Computed values

[HSE06] hydrogen interstitial near the interface between monoclinic HfO2(001) and amorphous SiO2, d = 0.2 Å from interface 2 into a-SiO2, bonding: 1 O (q = +2), 1 Hf + 1 Si (q = -1) (remark: one site in one model; one charge is only metastable; this method missed its lab check): CTL (+2/+1) relative to the m-HfO2 VBM = -0.34 eV, depth of the +2/+1 charge transition level (CTL) below the CB edge of monoclinic HfO2 = 6.02 eV, +2/+1 CTL referenced to the VBM of amorphous SiO2 = 0.28 eV, CTL (+2/+1) depth below the a-SiO2 CBM = 7.20 eV